Calculated properties

crystal, space group, case, theory, remark, result
W₄Ag, "I4/m, tetragonal", -, PET-OMAD-S (machine-learned potential), -, C44 121.3 GPa; Poisson's ratio ν_H in the Hill approximation 0.357; longitudinal wave speed c_L in a polycrystal 4.544 km s⁻¹; S-wave velocity of the polycrystalline material 2.143 km s⁻¹; Debye temperature from elastic constants 285.2 K
Li2ZnSnS4, Pmn21, -, PBE, -, ΔH_f -0.91 eV/atom
Ga5P2As2Sb, Imm2, -, HSE06+D3(BJ), -, theoretical electronic band gap 1.29 eV
marcasite-type iron diselenide, "Pnnm, orthorhombic", -1.5% uniaxial strain along [001], PBE, doubtful, maximum first-shell Fe–neighbour separation r_max 2.374 Å; ⟨ε_⊥⟩ 0.356 %
InGa₂N₂As, "Cm, monoclinic", -, PET-MAD-S 1.6 (machine-learned potential), -, compression modulus 118 GPa
Pb₆OSe₅, "C2/m, monoclinic", -, r2SCAN, doubtful: it includes the strain energy of another functional's geometry, ΔH_f -0.71 eV/atom
CoPdSi2, Pmm2, on the lattice of CoNiSi2, PBEsol, -, "near-Fermi-level density of states (DOS, window half-width ≈ 0.2 eV) 0.377 states/eV per atom; average v_F 3.985 10⁵ m/s; spin polarisation near the Fermi level -27.09 %; maximum site-projected spin moment 0.269 μ_B"
Mn₂Tl₃V₃O₁₄, "P31m, trigonal", -, PBE+U, -, ΔH_f -1.78 eV/atom